Calculated properties

- CdZn<sub>4</sub>S<sub>3</sub>Te<sub>2</sub> (space group R3m): PET-MAD-S 1.6 (machine-learned potential) second-order elastic constant C<sub>44</sub> 21.49 GPa, Hill-averaged Poisson ratio 0.309, longitudinal sound speed in the polycrystalline material 4.306 km/s, polycrystalline transverse sound velocity 2.266 km/s, θ<sub>D</sub> from elastic constants 260.8 K
- SrPb<sub>2</sub>F<sub>6</sub> (space group P-3m1): SevenNet-0 (machine-learned potential) second-order elastic constant C<sub>44</sub> 28.25 GPa, maximum phonon frequency at Γ (simulation cell) 301.6 cm^-1, Hill-averaged Poisson ratio 0.312, longitudinal sound speed in the polycrystalline material 3.846 km/s, polycrystalline transverse sound velocity 2.011 km/s, θ<sub>D</sub> from elastic constants 257.7 K
- In2Ga2PSb3 (space group R3m): SevenNet-l3i5 (machine-learned potential) second-order elastic constant C<sub>44</sub> 15.42 GPa, Hill-averaged Poisson ratio 0.313, Vickers hardness predicted by an empirical model 2.360 GPa
- Hf<sub>8</sub>C<sub>5</sub> (space group R-3m): PET-OMat-S (machine-learned potential) second-order elastic constant C<sub>44</sub> 89.40 GPa, Hill-averaged Poisson ratio 0.249
- HfZnGa (space group P-62m): PET-OMat-S (machine-learned potential) second-order elastic constant C<sub>44</sub> 68.88 GPa, maximum phonon frequency at Γ (simulation cell) 211.7 cm^-1, Hill-averaged Poisson ratio 0.288, longitudinal sound speed in the polycrystalline material 4.171 km/s, polycrystalline transverse sound velocity 2.277 km/s, θ<sub>D</sub> from elastic constants 293.0 K
- Hf<sub>2</sub>Ti<sub>6</sub>C<sub>5</sub> (space group R-3m): SevenNet-l3i5 (machine-learned potential) second-order elastic constant C<sub>44</sub> 73.08 GPa, maximum phonon frequency at Γ (simulation cell) 731.0 cm^-1, enthalpy of mixing ΔH<sub>mix</sub> from the R-3m end members Hf<sub>8</sub>C<sub>5</sub> and Ti<sub>8</sub>C<sub>5</sub> 28.65 meV atom⁻¹, Hill-averaged Poisson ratio 0.282, longitudinal sound speed in the polycrystalline material 6.325 km/s, polycrystalline transverse sound velocity 3.484 km/s
- PtRb2Cl3Br3 (space group #160): PET-OMAD-S (machine-learned potential) second-order elastic constant C<sub>44</sub> 5.75 GPa
- Co3PtSi4 (space group R3): PET-OMat-S (machine-learned potential) second-order elastic constant C<sub>44</sub> 70.89 GPa, Hill-averaged Poisson ratio 0.337